DFT results

PrFeSi2 (Cmcm) by GGA-PBE → density 5.94 g/cm³, energy above competing phases 23 meV/atom, states at Fermi level 0.58 per eV per atom
orthorhombic BiF3 by r²SCAN → density 7.94 g/cm³, energy above competing phases -314 meV/atom, cohesive energy 3.84 eV/atom; vs expt.: BiF3 (phase not stated): density 7.9 g/cm³, cohesive energy 3.47 eV per atom (heats of formation)
Ti3Sn (Cmcm) by r²SCAN → density 6.04 g/cm³, energy above competing phases -52 meV/atom, cohesive energy 4.67 eV/atom, states at Fermi level 0.55 per eV per atom; vs expt.: Ti3Sn (P63/mmc): density 6 g/cm³
SrMnN2 (I-42d) by GGA-PBEsol → density 5.31 g/cm³, states at Fermi level 0.47 per eV per atom